- HfO2 [Pca21, No. 29], iridium on the hafnium site: r2SCAN with HSE06 band edges (remark: further charges may be stable) zero-phonon line for electron capture in charge state 0 3.46 eV, Franck–Condon shift for electron capture at charge 0 0.92 eV, average phonon energy ⟨ħω⟩ for electron trapping at a defect of charge 0 65 meV, lower bound on the Huang–Rhys factor S for electron capture in charge state 0 14.1, classical electron capture barrier for charge state 0 1.76 eV, PL band maximum ħω_max for radiative capture of a CBM electron in charge state 0 2.54 eV
- CuMgP [Pnma, No. 62], silicon on the phosphorus site, in the growth regime where the defect forms most readily: r2SCAN with HSE06 band edges defect formation energy at mid-gap 1.28 eV
- SnRbH [P21/m, No. 11]: r2SCAN+rVV10 electron affinity of an isolated layer 1.64 eV, layer thickness d (between outermost atomic centres) 4.11 angstrom, interlayer spacing in the crystal 6.88 angstrom, closest interlayer contact distance 3.96 angstrom
- TaTi3N4 [Pm-3m, No. 221], (210) slab, terminated by a half layer of Ti2N2, with TiTaN2 beneath: r2SCAN meta-GGA work function Φ 3.03 eV
- Sn4CoFe [I422, No. 97], (110) slab, terminated by a half layer of Sn, with Sn and FeCo beneath: r2SCAN meta-GGA work function Φ 4.60 eV
- Zn3Rh4Hf [P4/mmm, No. 123], (001) slab, terminated by 2 Rh, with HfZn beneath: r2SCAN meta-GGA work function Φ 4.18 eV
- Y2Au2Pb [P42/mnm], neutral Y vacancy, site 4f at 0.16 0.16 0, Y-rich: r2SCAN meta-GGA formation energy without structural relaxation 3.03 eV
- Cr2GaRbO8 [C2/m, No. 12], (11-2) slab, O-terminated, with O and 2 O beneath: r2SCAN meta-GGA out-of-plane displacement of outer oxygen atoms (positive away from the slab centre) -0.01 angstrom
- sapphire (Al2O3), vacancy on the aluminum sublattice next to calcium on the aluminum site: HSE06 hybrid DFT (remark: Ca_Al–v_Al(-4) may not be converged; Ca_Al–v_Al can rearrange into a lower defect; v_Al can rearrange into a lower defect) pairing energy for E_F = E_v + E_g/2 (> 0 is attractive) -0.78 eV, pairing energy for n-type limit, E_F = E_c (> 0 is attractive) -0.78 eV
- Zn4B6O13 [I-43m], O vacancy, site 24g at 0.14 0.14 0.42: HSE06 hybrid DFT (remark: further charges may be stable) charge-state transition level (2+/0) referenced to the VBM 3.72 eV, charge-state transition level (2+/0) under the CBM 1.76 eV
- Bi2TlCl7 [P-1, No. 2], (100) slab, Cl-terminated, with Tl (out of TlCl) and Cl beneath: r2SCAN+rVV10 surface energy 0.21 J m⁻²
- CsTbZnSe3 [Cmcm], interstitial H, in the growth that favours it most: r2SCAN+rVV10 with HSE06 band edges defect formation energy at mid-gap 2.02 eV
- 3R-CuLaO2, neutral vacancy on the copper sublattice, Cu-rich conditions: r2SCAN meta-GGA formation energy without structural relaxation 2.46 eV, ΔM_tot 1 μ_B
- CaF2 [Fm-3m], Y on Ca's site next to a vacancy of Ca: HSE06 hybrid DFT (remark: the host may rearrange around Y_Ca–v_Ca(+1)) μ_spin(q = +1) 0 μ_B
- AgSn2(PO4)3 [R-3c], neutral P vacancy, P-rich: r2SCAN meta-GGA formation energy E_f 12.96 eV
- GaAs, gallium-vacancy-assisted migration of gallium-site beryllium, 4- charge state: r2SCAN meta-GGA (remark: The guest and the vacancy have formal charges of one sign, so they may repel, and be kept together only by the definition) ΔE_m for 3D migration 2.07 eV, highest transition state energy for dopant hopping 2.07 eV
- Mo2La5O12 [P1, No. 1], (010) slab, terminated by 2 La, with 4 O beneath, from the bulk band edges: r2SCAN+U ionization energy 2.46 eV
- zinc blende Ge0.5Si0.5, nickel on the silicon site: r2SCAN with HSE06 band edges (remark: further charges may be stable) emission FWHM at 300 K for hole capture in charge state -1 0.20 eV
- I-Cu2WS4 [I-42m], interstitial S, in the growth that favours it most: r2SCAN+rVV10 with HSE06 band edges defect formation energy at mid-gap 1.51 eV
- In2GeSe [I-42d, No. 122], vacancy on the germanium sublattice, in the growth regime where the defect forms most readily: r2SCAN+rVV10 with HSE06 band edges (remark: further charges may be stable) ΔE_f(q = +2) with the Fermi energy at the VBM 1.02 eV, ΔE_f(q = +1) with the Fermi energy at the VBM 1.38 eV, ΔE_f(q = 0) with the Fermi energy at the VBM 1.74 eV, ΔE_f(q = -1) with the Fermi energy at the VBM 2.37 eV, ΔE_f(q = -2) with the Fermi energy at the VBM 3.20 eV
- orthorhombic SnSrO3 [Pnma, No. 62], vacancy on the strontium sublattice, in the growth regime where the defect forms most readily: r2SCAN with HSE06 band edges ΔE_f(q = +4) with the Fermi energy at the VBM 4.07 eV, ΔE_f(q = +2) with the Fermi energy at the VBM 3.33 eV, ΔE_f(q = +1) with the Fermi energy at the VBM 3.94 eV, ΔE_f(q = -1) with the Fermi energy at the VBM 5.26 eV, ΔE_f(q = -2) with the Fermi energy at the VBM 6.59 eV
- ZnSnxSi1−xAs2 (x = 0.25) [I-42d, No. 122], random alloy: r2SCAN+rVV10 E_f -0.25 eV atom⁻¹
- CaTa2O21P6 [C2/m, No. 12], fluorine on the oxygen site, atomic position 4i: 0.28, 0, 0.46: r2SCAN with HSE06 band edges (remark: further charges may be stable; Its formation energy is below zero at every Fermi level, so either the crystal takes up this defect in bulk, or a competing phase that would limit it isn't listed) zero-phonon line for hole capture in charge state 0 3.80 eV, Franck–Condon shift for hole capture at charge 0 1.07 eV, average phonon energy ⟨ħω⟩ for hole trapping at a defect of charge 0 113 meV, Huang–Rhys factor (lower bound) for hole capture in the 0 charge state 9.5, classical barrier ΔE_b for non-radiative hole capture in the 0 charge state 1.75 eV, E_em (radiative h⁺ capture, initial charge 0) 2.74 eV
- SnNi3 [Pmmn, No. 59], (010) slab, terminated by a half layer of NiSn, with 2 Ni beneath: r2SCAN meta-GGA out-of-plane displacement of outer nickel atoms (positive away from the slab centre) -0.23 angstrom, out-of-plane displacement of outer tin atoms (positive away from the slab centre) -0.03 angstrom
- BeCN2 [I-42d], interstitial H, in the growth that favours it most: r2SCAN with HSE06 band edges defect formation energy at mid-gap 2.25 eV
- Ni4YB [P6/mmm, No. 191], (10-11) slab, terminated by a half layer of Y, with Ni beneath: r2SCAN meta-GGA mean tensile surface stress (τ_11 + τ_22)/2 1.7 N/m
- AgAuO2 [P21/c], interstitial Ag: r2SCAN with HSE06 band edges charge-state transition level (+/0) referenced to the VBM 1.73 eV, donor ionization energy (+/0) 0.08 eV
- tetragonal MoMgSr2O6, lanthanum on the strontium site: r2SCAN with HSE06 band edges (remark: further charges may be stable; Its formation energy is below zero at every Fermi level, so either the crystal takes up this defect in bulk, or a competing phase that would limit it isn't listed) charge-state transition level (+/0) referenced to the VBM 3.02 eV, donor ionization energy (+/0) 0.52 eV
- Bi2TeO6 [Cmce], (001) surface, ending in half a plane of O over O, from the bulk band edges: r2SCAN meta-GGA ionization energy 7.24 eV
- MnSeO3 [P21/c, No. 14], (011) slab, O-terminated, with Mn and SeO2 beneath: r2SCAN+U surface energy 0.30 J m⁻²
- cubic ZrBaO3 [Pm-3m, No. 221], (100) slab, BaO-terminated, with ZrO2 beneath, from the bulk band edges: HSE06 hybrid DFT ionization energy 4.63 eV
- PrCsS2 [R-3m, No. 166], native praseodymium interstitial: r2SCAN+rVV10 with HSE06 band edges emission FWHM at 300 K for hole capture in charge state +2 0.31 eV